Simulation summary

compound & symmetry & system & theory & remark & result \\
\hline
V₂CaO₅ & #59 & Nb(V), 25% Nb-doped & hybrid DFT (HSE06) & not the ground state; doubtful: the moment doesn't fit the electron count, so bands are partly filled on this k-mesh & calculated max. energy gap near EF 1.828 eV; calculated energy gap between occupied and unoccupied states 0.000 eV; M_tot per cell 2.502 Bohr magnetons; largest single-site spin moment (m_max) 1.227 Bohr magnetons \\
ordered In₀.₂Al₀.₈N & #82 & (100)-oriented surface, d_slab = 10.6 Å & hybrid DFT (HSE06) & - & ionization potential 6.56 eV \\
AuCo₂Hf₅ & #140 & Ga(Au), 1 in every 4 substituted & DFT (r2SCAN) & - & lattice parameter a 7.166 angstrom; cell length c 11.38 angstrom; average distance from the impurity site to the 10 nearest atoms 2.947 angstrom; change in average atomic volume -0.219 % \\
Au3Cu2Ge & P4/mmm & (110) surface, 6.6 Å film & r²SCAN+SOC & - & vacuum work function 4.93 eV \\